First-principles data

crystal; system; functional; remark; quadrupole coupling C_Q of ¹⁷O [MHz]; field-gradient asymmetry η
amorphous In-Ga-Zn oxide (In:Ga:Zn = 3:2:1); "O atom (bonded to 2 In and 1 Ga; 3.15 Å from the defect) at interstitial H (charge -1; as H on metal; nearest metals Zn at 1.8 Å, In at 1.9 Å, Ga at 2.9 Å, Zn at 3.1 Å and In at 3.1 Å)"; DFT-r2SCAN; "such values missed their lab check; a learned potential made the glass; usually not the lowest form at this charge"; 5.97; 0.18
amorphous oxide with a metal composition of In:Ga:Zn = 5:1:3; "O atom (bonded to 2 In and 1 Zn; 3.80 Å from the defect) at an O vacancy holding two H (charge 0; as two H on metals; the missing O was bonded to 3 In and 1 Zn; nearest metals In at 1.9 Å, In at 2.5 Å, In at 2.5 Å, Zn at 2.6 Å and In at 3.6 Å)"; DFT-r2SCAN; "such values missed their lab check; a learned potential made the glass"; 5.21; 0.61